Simulation summary

gas-phase reaction of IrH(PF3)3 with CH3OH giving the oxidative-addition product IrH2(CH3O)(PF3)3; ωB97X-D3(BJ) (remark: a species has a lower, rearranged form; a species is a high-lying triplet, not what would really form); entropy change of the reaction at 298 K and 1 bar -143.9 J/(mol K); ΔZPE_rxn -9.2 kJ/mol
gas-phase formation of Al(CH3)2Br and CH4 from Al(CH3)3 and HBr by protonolysis; ωB97X-D3(BJ); entropy change of the reaction at 298 K and 1 bar -5.6 J/(mol K); ΔZPE_rxn 13.0 kJ/mol